cubic CsK₃AuCl₃ (#221) was studied in r2SCAN, where its lattice parameter a equals 6.629 Å, its density equals 3.156 g cm⁻³, its avg. NN distance rNN equals 3.314 Å, its shortest center-to-vertex distance in the Cl coordination polyhedron equals 3.314 Å and its longest Cl–X distance (X = first-shell neighbor) equals 3.314 Å. Within r2SCAN, orthorhombic GaAl₃P₃As (#25) is found to have a lattice parameter a of 3.902 Å, a unit-cell edge length b of 3.902 Å, a c of 11.03 Å, a density of 3.148 g cm⁻³ and an avg. NN distance rNN of 2.382 Å. Within r2SCAN, SnSi3 (Pmmn) is found to have a lattice parameter a of 4.032 Å, a unit-cell edge length b of 8.080 Å, a c of 5.750 Å, a density of 3.598 g cm⁻³, an avg. NN distance rNN of 2.403 Å and a mean separation ⟨d⟩ between tin and its 4 closest neighbors of 2.585 Å. Within r2SCAN, tetragonal Cd₂GeSiP₄ (#82) is found to have a lattice parameter a of 5.728 Å, a c of 10.65 Å, a density of 4.271 g cm⁻³, an avg. NN distance rNN of 2.344 Å and a mean separation ⟨d⟩ between phosphorus and its 4 closest neighbors of 2.431 Å.